Compound & Space group & Theory & Result \\
\hline
V2RuNi3 & P4/mmm & PET-OMat-S (machine-learned potential) & G_Hill 87.31 GPa; VRH-averaged elastic modulus E 229.5 GPa; C11 330.5 GPa; C12 128.0 GPa; C13 158.8 GPa; C33 300.6 GPa \\
MoCoGaC & P-6m2 & HSE06 & G_Hill 105.6 GPa; VRH-averaged elastic modulus E 272.2 GPa; energy difference ΔE with respect to the P-3m1 phase 32.49 meV per atom; Poisson's ratio (Voigt–Reuss–Hill average) 0.289; vL (polycrystal) 6.485 km s⁻¹; transverse wave speed cT in a polycrystalline solid 3.533 km s⁻¹ \\
FeRhNi4 & Amm2 & PET-OMat-S (machine-learned potential) & G_Hill 84.72 GPa; VRH-averaged elastic modulus E 218.1 GPa; Poisson's ratio (Voigt–Reuss–Hill average) 0.287; vL (polycrystal) 5.491 km s⁻¹; transverse wave speed cT in a polycrystalline solid 3.000 km s⁻¹; Debye temperature from elastic constants 440.4 K \\
Mg3TiRh4 & P4/mmm & PET-OMAD-S (machine-learned potential) & G_Hill 70.95 GPa; VRH-averaged elastic modulus E 182.3 GPa; C11 248.0 GPa; C12 88.03 GPa; C13 98.80 GPa; C33 207.0 GPa \\